Computed values

adsorbate-free MgO(100), ordered monolayer of the thiol C12H26S (R-SH → RS* + H*, R = dodecyl, H* on a surface anion), 3.79 molecules per nm², 1 per cell; rev-vdW-DF2 (remark: this kind of calculation missed its lab check; such tilts were far too large; protons moved, so the layer isn't quite the equation's product); angle between the chain axis and the surface normal 48 deg
bare Al(111), ordered monolayer of the phosphonic acid C12H27O3P (R-PO(OH)2 → RPO3H* + ½ H2, R = dodecyl), 4.84 molecules per nm², 1 per cell; rev-vdW-DF2 (remark: this kind of calculation missed its lab check; such tilts were far too large); angle between the chain axis and the surface normal 36 deg
adsorbate-free AlN(101̄0), ordered monolayer of the sulfonic acid C12H26O3S (R-SO3H → RSO3* + H*, R = dodecyl, H* on a surface anion), 3.24 molecules per nm², 1 per cell; rev-vdW-DF2 (remark: this kind of calculation missed its lab check; such tilts were far too large); angle between the chain axis and the surface normal 51 deg
unmodified silver (111), ordered monolayer of the carboxylic acid C7H5F9O2 (R-COOH → RCOO* + ½ H2, R = 1H,1H,2H,2H-perfluorohexyl), 2.78 molecules per nm², 1 per cell; rev-vdW-DF2 (remark: this kind of calculation missed its lab check; such tilts were far too large); angle between the chain axis and the surface normal 54 deg
adsorbate-free rutile-type TiO₂(110), ordered monolayer of the carboxylic acid C12H24O3 (R-COOH → RCOO* + H*, R = 11-hydroxyundecyl, H* on a surface anion), 2.61 molecules per nm², 1 per cell; rev-vdW-DF2 (remark: this kind of calculation missed its lab check; sensitive to the slab's thickness; such tilts were far too large); angle between the chain axis and the surface normal 64 deg
unmodified cobalt (0001), ordered monolayer of the amine C10H6F17N (R-NH2 → RNH2*, R = 1H,1H,2H,2H-perfluorodecyl), 3.17 molecules per nm², 1 per cell; rev-vdW-DF2 (remark: this kind of calculation missed its lab check; such tilts were far too large); angle between the chain axis and the surface normal 44 deg
unmodified rhodium (111), ordered monolayer of the alcohol C18H38O (R-OH → RO* + ½ H2, R = octadecyl), 5.36 molecules per nm², 1 per cell; rev-vdW-DF2 (remark: this kind of calculation missed its lab check; such tilts were far too large); angle between the chain axis and the surface normal 6 deg